Computed values

crystal  space group  system  method  EA [eV]
(100)-oriented orthorhombic FeAlF5 surface  No. 71  slab thickness = 7.2 Å  PBEsol  4.4
6H-CdI2  P-3m1  sheet, 1 layer  revPBE+D3(BJ)  3.5